{"formula": "wurtzite ZnO with Na on 4.17% of the cation sites and Sc on 4.17% of the cation sites", "case": "stress-free, one quasi-random Zn44Na2Sc2O48 cell, single domain", "xc": "LDA", "remark": "the same calculation in r2SCAN+rVV10 missed its lab check", "piezoelectric constant d33 [pm/V]": 14.7, "piezoelectric constant d31 [pm/V]": -7.0, "piezoelectric constant d15 [pm/V]": -13.7, "piezoelectric constant d33,f of a clamped film (along c) [pm/V]": 6.70}
{"formula": "polar orthorhombic (Pca21) ZrO2 with Sn on 6.25% of the cation sites and uncompensated vacancies on 1.56% of the O sites", "case": "stress-free, one quasi-random Zr30Sn2O63 cell, single domain, axis 1 the long one and 3 along the polarization as counted from fluorite", "xc": "PBEsol", "remark": "not checked against measurements", "piezoelectric constant d33 [pm/V]": -2.3, "piezoelectric constant d31 [pm/V]": -3.7, "piezoelectric constant d32 [pm/V]": -3.6, "piezoelectric constant d15 [pm/V]": -4.4, "piezoelectric constant d24 [pm/V]": 9.3, "piezoelectric constant d33,f of a clamped film (along c) [pm/V]": -4.50}
{"formula": "polar orthorhombic (Pca21) HfO2 with Al on 6.25% of the cation sites, Sc on 6.25% of the cation sites and compensating vacancies on 3.12% of the O sites", "case": "stress-free, one quasi-random Hf28Al2Sc2O62 cell, single domain, axis 1 the long one and 3 along the polarization as counted from fluorite", "xc": "r2SCAN+rVV10", "remark": "not checked against measurements; uncertain, as one strain is very soft; functionals disagree widely", "piezoelectric constant d33 [pm/V]": 5.9}
{"formula": "Gd-substituted wurtzite GaN (4.17% cation-site substitution)", "case": "cell and ions relaxed to zero stress, one Ga₄₆Gd₂N₄₈ SQS cell, single ferroelectric domain", "xc": "PBEsol", "remark": "the same calculation in r2SCAN+rVV10 missed its lab check", "piezoelectric constant d33 [pm/V]": 3.4, "piezoelectric constant d31 [pm/V]": -1.7, "piezoelectric constant d15 [pm/V]": -3.6, "piezoelectric constant d33,f of a clamped film (along c) [pm/V]": 2.41}
{"formula": "Er-substituted wurtzite GaN (4.17% cation-site substitution)", "case": "cell and ions relaxed to zero stress, one Ga₄₆Er₂N₄₈ SQS cell, single ferroelectric domain", "xc": "LDA", "remark": "the same calculation in r2SCAN+rVV10 missed its lab check", "piezoelectric constant d33 [pm/V]": 3.4, "piezoelectric constant d31 [pm/V]": -1.8, "piezoelectric constant d15 [pm/V]": -3.7, "piezoelectric constant d33,f of a clamped film (along c) [pm/V]": 2.43}
{"formula": "wurtzite Al0.75Sc0.25N with B on 4.17% of the cation sites", "case": "stress-free, one quasi-random Al34Sc12B2N48 cell, single domain", "xc": "r2SCAN+rVV10", "remark": "this method missed its lab check", "piezoelectric constant d33 [pm/V]": 14.6, "piezoelectric constant d31 [pm/V]": -5.4, "piezoelectric constant d15 [pm/V]": -1.9, "piezoelectric constant d33,f of a clamped film (along c) [pm/V]": 8.93}
{"formula": "Sr-Si co-doped wurtzite GaN with 8.33% Sr and 8.33% Si on the cation sites", "case": "cell and ions relaxed to zero stress, one Ga₄₀Sr₄Si₄N₄₈ SQS cell, single ferroelectric domain", "xc": "HSE06", "remark": "the same calculation in r2SCAN+rVV10 missed its lab check", "piezoelectric constant d33 [pm/V]": 3.4, "piezoelectric constant d31 [pm/V]": -1.5, "piezoelectric constant d15 [pm/V]": -3.9, "piezoelectric constant d33,f of a clamped film (along c) [pm/V]": 2.44}
{"formula": "Ga-La co-doped wurtzite AlN with 16.7% Ga and 16.7% La on the cation sites", "case": "cell and ions relaxed to zero stress, one Al₃₂Ga₈La₈N₄₈ SQS cell, single ferroelectric domain", "xc": "r2SCAN+rVV10", "remark": "this method missed its lab check", "piezoelectric constant d33 [pm/V]": 5.5, "piezoelectric constant d31 [pm/V]": -2.7, "piezoelectric constant d15 [pm/V]": -6.8, "piezoelectric constant d33,f of a clamped film (along c) [pm/V]": 3.79}
{"formula": "Pca2₁ ZrO₂ with an uncompensated oxygen-vacancy concentration of 1.56% of the O sublattice", "case": "σ = 0, Zr₃₂O₆₃ simulation cell, monodomain, direction 1 = longest axis, direction 3 = +P defined from the fluorite structure", "xc": "HSE06", "remark": "not checked against measurements", "piezoelectric constant d33 [pm/V]": -2.3, "piezoelectric constant d31 [pm/V]": -3.7, "piezoelectric constant d32 [pm/V]": -2.4, "piezoelectric constant d15 [pm/V]": -3.5, "piezoelectric constant d24 [pm/V]": 7.2, "piezoelectric constant d33,f of a clamped film (along c) [pm/V]": -4.09}
{"formula": "wurtzite AlN with Zn on 8.33% of the cation sites and Zr on 8.33% of the cation sites", "case": "stress-free, one quasi-random Al40Zn4Zr4N48 cell, single domain", "xc": "r2SCAN", "remark": "the same calculation in r2SCAN+rVV10 missed its lab check", "piezoelectric constant d33 [pm/V]": 7.3, "piezoelectric constant d31 [pm/V]": -2.9, "piezoelectric constant d15 [pm/V]": -3.0, "piezoelectric constant d33,f of a clamped film (along c) [pm/V]": 5.26}
{"formula": "Li-Ta co-doped wurtzite GaN with 12.5% Li and 12.5% Ta on the cation sites", "case": "cell and ions relaxed to zero stress, one Ga₃₆Li₆Ta₆N₄₈ SQS cell, single ferroelectric domain", "xc": "LDA", "remark": "the same calculation in r2SCAN+rVV10 missed its lab check; the gap is narrow, which makes responses unsure; functionals disagree widely", "piezoelectric constant d33 [pm/V]": 1.1, "piezoelectric constant d33,f of a clamped film (along c) [pm/V]": -0.35}
{"formula": "Pca2₁ ZrO₂ with 12.5% Nb on cation sites and 6.25% N on anion sites", "case": "at zero stress, single quasirandom Zr₂₈Nb₄O₆₀N₄ supercell without domain walls, tensor axes: 1 long axis, 3 along P (P = 0 in fluorite)", "xc": "r2SCAN+rVV10", "remark": "not checked against measurements", "piezoelectric constant d33 [pm/V]": -1.7, "piezoelectric constant d31 [pm/V]": -4.0, "piezoelectric constant d32 [pm/V]": -3.4, "piezoelectric constant d15 [pm/V]": -4.3, "piezoelectric constant d24 [pm/V]": 9.7, "piezoelectric constant d33,f of a clamped film (along c) [pm/V]": -3.99}